Simulation summary

According to PBEsol, the (110) facet of MoPt3 [Pmmm] (6.8 Å film) has a vacuum work function of 5.43 eV.
According to HSE06, the (101) facet of BaPt4Al4 [I4/m] (8.2 Å film) has a vacuum work function of 3.92 eV.
According to TASK, the (11-20) facet of LiLuSTe [P3m1] (10.2 Å film) has a valence band maximum below the vacuum level of 5.22 eV.
At the r²SCAN level, Ta substituting for Zn (site 2 of 8) in zinc monosulfide [P3m1] (1 in 24) shows a cell length a of 3.823 Å, a lattice parameter c of 24.97 Å, an average distance from the dopant site to its 4 nearest neighbors of 2.433 Å and a volume change per atom of 0.914 %.
At the HSE12s level, the (110) facet of manganese aluminum [Pm-3m] (10.3 Å film) shows a computed VBM–CBM gap of 0.00 eV.
At the HISS level, the (100) surface of Li2O [P42/mnm] (10.7 Å film) shows an electron affinity χ of 0.74 eV.
At the RS-DDH level, Br substituting for F in PdPbF6 [R-3] (1 in 24) shows a computed largest spacing between adjacent energy levels near the Fermi level of 3.554 eV and a computed E_LUMO − E_HOMO of 3.554 eV.
At the r²SCAN level, a neutral In monovacancy in ordered In0.25Ga0.75Sb [Pm] (32-atom cell) shows an average outward movement of the atoms coordinating the defect site of -0.393 Å and a maximum atomic displacement in the host lattice of 0.481 Å.